Task: estimate the DFT (r2SCAN) result for LaNi3Pt2 [Cmmm].
Answer: Ni-site μ_spin magnitude (incl. SOC) 0.53 μ_B, Pt-site μ_spin magnitude (incl. SOC) 0.14 μ_B and total spin mag. moment incl. SO coupling 1.53 μB per formula unit

Q: What does r2SCAN+U give for ZrV(PO4)2 [C2/m]?
A: The volume is 11.9 Å³/atom.

Q: What does DFT (r2SCAN) give for Mg8Pt2Cu [C2/m]?
A: The density of states at the Fermi energy including spin-orbit interaction is 0.35 per eV per atom and the SOC-corrected cohesive energy is 2.95 eV/atom.

Q: What does DFT (r2SCAN) give for Rb3SeF7 [P4/mbm]?
A: The electron density-of-states effective mass is 6.5 m_e, the effective DOS Nc (T = 300 K) is 4.1e+20 cm^-3, the E_CB2 − E_CB1 is 0.00 eV, the mh* is 14 m_e, the valence-band density-of-states effective mass is 10 m_e and the effective density of states in the valence band at 300 K is 8.4e+20 cm^-3.